Calculated properties

gas-phase reaction NiCl2 + (CH3)2NNH2 → Ni(CH3N(CH3)NH)Cl + HCl
functional: ωB97X-D3(BJ)
Ni–Cl interatomic distance for the bond that reacts in the first reactant: 2.07 Å
Mayer's bond order for the reacting nickel-chlorine bond in the first-listed reactant: 1.15
Hirshfeld partial charge on the Ni atom of the first reactant: 0.41 e
length of the reacting H–N bond in the second reactant: 1.01 Å
Mayer's bond order for the reacting hydrogen-nitrogen bond in the second-listed reactant: 0.99

the reactant complex of the gas-phase ligand exchange NiCl2 + SiH3N(CH3)2 → Ni(N(CH3)2)Cl + SiH3Cl, triplet
functional: ωB97X-D3(BJ)
r(Ni–Cl) of the scissile bond: 2.14 Å
Ni-Cl MBO (bond broken on reaction): 0.96
r(Si–N) of the scissile bond: 1.79 Å
Si-N MBO (bond broken on reaction): 0.88
Ni-N bond distance (bond that forms during the reaction): 2.04 Å
Mayer bond order (MBO) of the Ni–N bond created during the reaction: 0.47